A Si dangling bond (backed by three Si, a model of the Pb1 centre) near the interface of SiO2/Si(001) interface (0.6 Å into the Si from interface 2, total charge 0, reaction: Si-H + HCl → Si-Cl + H2) was studied in r2SCAN+rVV10 (remark: one path at one site in one model; not checked against measurements), where its energy of the initial state relative to the neutral passivated site alone and HCl in the gas equals 0.40 eV, its energy of the transition state relative to the neutral passivated site alone and HCl in the gas equals 1.42 eV, its energy of the final state relative to the neutral passivated site alone and HCl in the gas equals -0.24 eV and its reaction energy from separated reactants to separated products equals -0.51 eV.
Within HISS, a Si dangling bond (backed by two Si and one O) near the interface of HfO2/SiO2 on Si(001) (0.5 Å into the Si from interface 4, the lower (001) face of Si against SiO2, total charge 0, reaction: Si-H + HCl → Si-Cl + H2) (remark: one path at one site in one model; not checked against measurements) is found to have an energy of the initial state relative to the neutral passivated site alone and HCl in the gas of -0.26 eV, an energy of the transition state relative to the neutral passivated site alone and HCl in the gas of 0.98 eV, an energy of the final state relative to the neutral passivated site alone and HCl in the gas of -0.51 eV and a reaction energy from separated reactants to separated products of -0.73 eV.
Within HISS, Si dangling bond with two N and one O back bonds near the Si(001)/Si4O5N2 interface (1.9 Å into the amorphous Si4O5N2 from interface 1, total charge 0, reaction: Si-H + HCl → Si-Cl + H2) (remark: one path at one site in one model; not checked against measurements) is found to have an energy of the initial state relative to the neutral passivated site alone and HCl in the gas of -0.02 eV, an energy of the transition state relative to the neutral passivated site alone and HCl in the gas of 2.02 eV, an energy of the final state relative to the neutral passivated site alone and HCl in the gas of -0.26 eV and a reaction energy from separated reactants to separated products of -0.27 eV.
a near-interface Si dangling bond with two C and one N back-bonds at nitrided SiO2 on 4H-SiC(11-20) (0.6 Å into the 4H-SiC from interface 1, total charge 0, reaction: Si-H + HCl → Si-Cl + H2) was studied in HSE06 (remark: one path at one site in one model; not checked against measurements), where its energy of the initial state relative to the neutral passivated site alone and HCl in the gas equals 1.60 eV, its energy of the transition state relative to the neutral passivated site alone and HCl in the gas equals 2.30 eV, its energy of the final state relative to the neutral passivated site alone and HCl in the gas equals 0.62 eV and its reaction energy from separated reactants to separated products equals -0.38 eV.
Si dangling-bond defect backed by Ge, O and Si, one each, near the interface of HfO2/SiO2 on Si0.75Ge0.25(001) strained to Si (0.6 Å into the Si0.75Ge0.25 from interface 1, the upper (001) face of Si0.75Ge0.25 against SiO2, total charge 0, reaction: Si-H + HCl → Si-Cl + H2) was studied in r2SCAN+rVV10 (remark: one path at one site in one model; an end point may not be fully relaxed; not checked against measurements), where its energy of the initial state relative to the neutral passivated site alone and HCl in the gas equals -1.01 eV, its energy of the transition state relative to the neutral passivated site alone and HCl in the gas equals 1.61 eV, its energy of the final state relative to the neutral passivated site alone and HCl in the gas equals -0.57 eV and its reaction energy from separated reactants to separated products equals -0.68 eV.